Task: estimate the r²SCAN+rVV10 result for KNaAgCl$_3$ (space group P2$_1$/m).
Answer: mean Bader effective charge Q$_B$ of K 0.86 e, mean Bader effective charge Q$_B$ of Na 0.88 e, mean Bader effective charge Q$_B$ of Ag 0.51 e and mean Bader effective charge Q$_B$ of Cl -0.75 e